According to LAK on r2SCAN geometries, bulk Ge (Fd-3m) containing N_Ge defects at a site fraction of 0.463% (2.0×10²⁰ cm⁻³) (periodic dopants in charge state q = 0, undoped lattice parameters from r2SCAN, w/o SOC, CB edge taken as Ec(L)) (remark: not checked against measurements) has a calculated change in the band gap on doping (between the host-like band edges) of 0.044 eV.